IrPt3 in Cmmm was studied in GGA-PBEsol, where its DOS within ~0.2 eV of E$_F$ equals 1.572 states/eV per atom, its average Fermi velocity equals 3.479 10⁵ m/s, its polarization-averaged intraband plasma energy equals 7.341 eV and its product of resistivity and electron mean free path, averaged over directions equals 4.446 10⁻¹⁶ Ω m². Within HSE, AlNi$_4$Sc in #65 is found to have a DOS within ~0.2 eV of E$_F$ of 0.335 states/eV per atom, a Voigt–Reuss–Hill shear modulus of 73.67 GPa, an isotropic Young's modulus in the Voigt–Reuss–Hill (VRH) scheme of 191.1 GPa, a Voigt-Reuss-Hill Poisson ratio ν$_{VRH}$ of 0.297, a longitudinal wave speed c$_L$ in a polycrystal of 6.258 km s⁻¹ and a speed of sound (shear waves, polycrystal) of 3.361 km s⁻¹.